[r²SCAN] LaYInGa (space group No. 99), neutral In antisite on the La site (In_La), simulation box of 32 atoms: electronic density of states near the Fermi level (within about 0.4 eV) = 0.569 states/eV per atom